DFT results

Q: What does r²SCAN give for tetragonal BaPPd3 [P4/nmm] (remark: metallic, and in good metals electrons carry most of the heat)?
A: The bulk over shear modulus is 3.13, the longitudinal sound speed is 4.15 km/s, the transverse sound speed is 1.97 km/s, the mean sound speed is 2.21 km/s, the Debye temperature is 244 K and the minimum lattice thermal conductivity is 0.62 W/(m K).

Q: What does r²SCAN give for tetragonal Pt5Zr3 [P4/mmm]?
A: The absorption of a small sphere in water (400 to 700 nm) is 9.0 μm²/μm³ and the absorption of a small sphere in water (700 to 1350 nm) is 7.9 μm²/μm³.

Task: estimate the r²SCAN result for tetragonal GaIr2SiY [P4/nmm].
Answer: permittivity at 633 nm (ε1) 1.5 and permittivity at 633 nm (ε2) 18

Q: What does r²SCAN give for tetragonal AlNi4Ti3 [P4/mmm]?
A: The states at the Fermi level is 1.01 per eV per atom.

Task: estimate the r²SCAN result for orthorhombic BiCSc4Sn [Cmcm] (remark: metallic, and in good metals electrons carry most of the heat).
Answer: bulk over shear modulus 1.69, longitudinal sound speed 5.01 km/s, transverse sound speed 2.88 km/s, mean sound speed 3.20 km/s, Debye temperature 342 K and minimum lattice thermal conductivity 0.77 W/(m K)

Q: What does r²SCAN give for cubic Ce2PRh6 [Fm-3m]?
A: The wavelength (dip in reflectance) is 670 nm and the reflectance (dip in reflectance) is 48 %.

Task: estimate the r2SCAN+U result for CsGaVF6 [P312].
Answer: field gradient Vzz (Cs) -12.5 ×10²¹ V/m², field gradient's asymmetry (Cs) 0.00, quadrupole coupling size (Cs) 1.03 MHz, highest NQR line (Cs) 0.222 MHz, field gradient Vzz (Ga) 1.00 ×10²¹ V/m² and field gradient's asymmetry (Ga) 0.00

Task: estimate the r²SCAN result for C15 Ir2Y.
Answer: states at the Fermi level per eV per atom of its element (Y 4d) 0.41 and states at the Fermi level per eV per atom of its element (Ir 5d) 0.51

Task: estimate the r2SCAN+rVV10 result for Rb2PbO2 [P-1].
Answer: electrons per atom (filled shells, O 2p) 5.1 and band centre from the valence band top (filled shells, O 2p) -1.45 eV

Task: estimate the r²SCAN result for orthorhombic Si5Y6 [Ibam].
Answer: electrons per atom (filled shells, Y 4d) 2.0, band centre from the Fermi level (filled shells, Y 4d) -1.90 eV, electrons per atom (filled shells, Si 3p) 3.1 and band centre from the Fermi level (filled shells, Si 3p) -1.65 eV

Task: estimate the r²SCAN result for tetragonal CdCu2Gd2 [P4/mbm].
Answer: log moment slope with log volume 0.13 and hydrostatic bulk modulus 70.1 GPa

Task: estimate the r2SCAN+rVV10 shifted to the HSE06 gap result for monoclinic Br4Cl2TaTl2 [C2/m].
Answer: calculated onset above band gap 0.16 eV, onset of direct absorption at 10 per μm 2.56 eV, direct absorption at 589 nm 0.66 per μm and efficiency of an ideal solar cell 0.5 μm thick by direct absorption 14.3 %